DFT (LDA) gives VWIrCu (Pmmm, #47) a heat of formation of -0.08 eV/atom.
PET-OMat-S (machine-learned potential) predicts that Mn3CoNi2 (Pmmm, #47) (remark: not the ground state) has a heat of formation of 0.01 eV/atom.
DFT-PBEsol gives InGeTe2 (R-3m, #166) (+1.5% isotropic strain within the (0001) plane) an electrical resistivity at 300 K of 40.2 micro-ohm cm.
DFT-r2SCAN predicts that W2GaP (P4mm, #99) (fixed W2SiP cell) (remark: without LO-TO splitting) has a highest Γ-point phonon frequency of 321 cm⁻¹.
LAK gives WCu5 (R32) a spin polarization ratio near the Fermi energy of 27.50 % and a max. atomic spin moment ms of 1.215 Bohr magnetons.
GAM gives Ba2Mg2P2O (I4/mmm, #139) a harmonic mean of the directional hole effective masses of 0.640 m_0, a Voigt–Reuss–Hill shear modulus of 29.23 GPa, an isotropic Young's modulus in the Voigt–Reuss–Hill (VRH) scheme of 68.65 GPa, a second-order elastic constant C11 of 95.10 GPa and a second-order elastic constant C12 of 38.19 GPa.
DFT-r2SCAN predicts that Cd5ZnSSe5 (R3, #146) (-0.5% isotropic strain within the (0001) plane) has a cell volume per atom of 27.0 A^3/atom.
HSE06+D3(BJ) predicts that Nb3SeS8 (C2/m, #12) has a calculated energy band gap of 0.00 eV.